RhCp(CO)2 adsorbed on Si-terminated MnP-type RhSi(011) (axes b < a < c) by rev-vdW-DF2 (remark: some starts fell apart, so it may be short-lived) -> adsorption-induced change in zero-point energy -0.01 eV, sum of net atomic Bader charges over the adsorbate -0.41 e, work function change upon adsorption at one adsorbate per 1.58 nm² -0.45 eV, highest adsorbate normal-mode frequency (harmonic approximation) 3163 cm⁻¹